Calculated properties

Formula & Symmetry & Method & Incompressibility [GPa] \\
\hline
HfSnTe4 & C2/m & rVV10 & 32 \\
Zr2GaSi2 & C2/c & PET-OMat-S (machine-learned potential) & 118 \\